Pt7Sb in Fm-3m by r²SCAN, from the optical spectrum → plasma energy of the free electrons 3.75 eV
Ca2ScO3 in Immm by r²SCAN, from the optical spectrum → plasma energy of the free electrons 4.30 eV
YGe2 in Cmmm, wavelength: 633, thickness: 10 by PBEsol, from the optical spectrum → plasma energy of the free electrons 3.60 eV
Fe8Ga in I4/mmm by r²SCAN, from the optical spectrum → plasma energy of the free electrons 5.50 eV
Hf6C5 in C2/m by r²SCAN+rVV10, from the optical spectrum → plasma energy of the free electrons 3.83 eV
Hf3O in R-3c, wavelength: 555, thickness: 200 by PBEsol, from the optical spectrum → plasma energy of the free electrons 2.18 eV
Hf in P6/mmm by r²SCAN, from the optical spectrum → plasma energy of the free electrons 3.59 eV
LaPd6Sn4 in P-6m2 by r²SCAN, from the optical spectrum → plasma energy of the free electrons 3.53 eV
antiperovskite La3InC, wavelength: 555, thickness: 200 by PBEsol, from the optical spectrum → plasma energy of the free electrons 2.85 eV
Sc2TiN3 in I4/mmm by r²SCAN+rVV10, from the optical spectrum → plasma energy of the free electrons 5.03 eV
Ti5Os in Cmmm by r²SCAN, from the optical spectrum → plasma energy of the free electrons 3.51 eV
TiTaOs2 in Fm-3m, wavelength: 633, thickness: 10 by r²SCAN, from the optical spectrum → plasma energy of the free electrons 4.84 eV